Simulation summary

Within PBE0-D3(BJ)//ωB97X-D3(BJ), gaseous IrMe2 (name: dimethyliridium) (remark: not checked against measurements; a ground state's spin is unsure) is found to have an AEA of 0.92 eV and a VDE (anion) of 0.87 eV.